Simulation summary

Q: What does r2SCAN give for Ni8TiSc3 [R3m, rhombohedral]?
A: The volume per atom is 13 A^3/atom.